Formula & Symmetry & System & Functional & Result \\
\hline
ordered In$_{0.5}$Al$_{0.5}$As$_{0.5}$P$_{0.5}$ & P-4m2, No. 115 & - & DFT (PBEsol) & lowest optical-branch frequency at the BZ center (negative for an imaginary mode) 54.48 cm-1; directionally averaged lattice thermal conductivity κ$_{L}$ at 300 K 17.58 W/m·K; lattice contribution to the thermal conductivity normal to the c axis at 300 K 20.10 W/m·K; average lattice thermal conductivity of the isotopically pure crystal at 300 K 17.61 W/m·K \\
Ca$_{2}$SiSe$_{5}$ & Cm, No. 8 & - & HSE06 hybrid DFT & formation energy per atom -1.16 eV atom⁻¹ \\
PtSeBr$_{2}$ & P2$_{1}$/m, No. 11 & - & DFT-LDA & directionally averaged hole effective mass (harmonic mean) 1.181 m_0 \\
WP2 & Cmc21 & +1% biaxial strain in the (100) plane & MACE-MPA-0 (machine-learned potential) & strain energy E$_{s}$ 3.510 meV atom⁻¹; average of the two in-plane principal stresses (tension taken as positive) 3.780 GPa \\